First-principles data

Nb3W in R-3m, neutral W vacancy, 32-atom cell, Nb-rich; LDA (remark: doubtful: it includes the strain energy of another functional's geometry); formation energy: 3.67 eV
La₂ZrO₅ in Cmcm, neutral point defect Liᵢ, relative to the pure elements, supercell of 32 atoms; HSE06 (remark: doubtful: it includes the strain energy of another functional's geometry); formation energy: 0.56 eV
Sc₂TiMnSi₂ in P4̄m2, neutral point defect Mnᵢ, relative to the pure elements, supercell of 24 atoms; MACE-MPA-0 (machine-learned potential); formation energy: 1.35 eV
AgAl₇ in R3̄m, neutral point defect V_Al (site 2 of 4), supercell of 32 atoms, under silver-rich conditions; LDA (remark: doubtful: it includes the strain energy of another functional's geometry); formation energy: 0.84 eV
La₄Cu₃Bi₈ in P4̄m2, neutral point defect V_Cu (site 2 of 3), relative to the pure elements, supercell of 30 atoms; N12 (remark: doubtful: it includes the strain energy of another functional's geometry); formation energy: 0.42 eV
ZrSn4S2Se8 in P1, neutral Se vacancy (site 2 of 8), 30-atom cell, from the pure elements; LDA (remark: doubtful: it includes the strain energy of another functional's geometry); formation energy: 0.91 eV
Pt₇Ni₅ in P2/m, neutral point defect V_Ni (next to 5 Ni and 7 Pt), supercell of 24 atoms, under platinum-rich conditions; r²SCAN+rVV10 (remark: doubtful: it includes the strain energy of another functional's geometry); formation energy: 1.26 eV
ordered HfPtS₁.₅Se₂.₅, neutral point defect V_Se (site 3 of 3) in a sheet, relative to the pure elements, supercell of 36 atoms; LDA (remark: doubtful: it includes the strain energy of another functional's geometry); formation energy: 1.78 eV
stannite CuMn₂InSe₄, neutral point defect V_Mn, relative to the pure elements, supercell of 32 atoms; r2SCAN; formation energy: 2.74 eV
CaIr₄Si₂ in P4₂/mnm, neutral point defect V_Ir, relative to the pure elements, supercell of 28 atoms; OFR2 (remark: doubtful: it includes the strain energy of another functional's geometry); formation energy: 1.80 eV
MgCo6SbAs3 in P-6m2, neutral Co vacancy (4-fold site), 33-atom cell, from the pure elements; PBEsol; formation energy: 0.09 eV
ordered Ga₀.₇₅Al₀.₂₅P₀.₇₅As₀.₂₅ in Pmm2, neutral point defect V_Al (next to 2 As and 2 P), relative to the pure elements, supercell of 32 atoms; r²SCAN+D3(BJ)-ATM; formation energy: 4.80 eV